DFT results

a-InGaZnO4 cooled at a rate of 3 × 10¹² K/s, O atom (bonded to 1 In, 1 Ga and 1 Zn at 1.83 to 2.10 Å), defect-free, quenched sample 8 by r2SCAN (remark: such values missed their lab check; a learned potential made the glass) -> ¹⁷O quadrupolar coupling constant C_Q 5.46 MHz, EFG tensor asymmetry 0.44